| crystal | symmetry | case | method | remark | surface energy [J/m2] |
|---|---|---|---|---|---|
| Pd6Ge2Sb | P-62m | (10-10) face, 6.2 Å film | PBEsol | - | 1.53 |
| Pd3Au2In2Sn | R3m | (11-20) face, 11.1 Å film | r2SCAN | doubtful: it includes the strain energy of another functional's geometry | 0.74 |
| TlHClBr | Cm | (010) face, 10.0 Å film | HSE06 | doubtful: it includes the strain energy of another functional's geometry | 0.05 |
| Co2Ni8Zn | C2/m | (100) face, 6.1 Å film | PET-OMat-S (machine-learned potential) | - | 2.68 |
| Ba2SrTaO6 | C2/m | (010) face, 9.1 Å film | PBEsol | - | 0.95 |
| CaAu3Zn3 | P63/m | (0001) surface, 6.3 Å film | r2SCAN | - | 0.90 |
| NpCuPO | P4/nmm | (100) surface, 3.7 Å film | PBEsol | - | 1.36 |
| Ti4FePd3 | P4/mmm | (110) surface, 8.0 Å film | LDA | doubtful: it includes the strain energy of another functional's geometry | 2.36 |
| Ta2MoGe2Si4 | C2 | (001) face, 13.2 Å film | PBEsol | - | 2.14 |
| CrRhAs | P-62m | (10-10) surface, 11.1 Å film | AM05 | not the ground state; doubtful: it includes the strain energy of another functional's geometry | 1.64 |
| Ag2Cr2SiS6 | C2/m | (010) face, 5.1 Å film | r²SCAN+rVV10 | not the ground state; doubtful: it includes the strain energy of another functional's geometry | 0.95 |
| rutile HfO2 | - | (001) face, 6.4 Å film | PBEsol | - | 1.72 |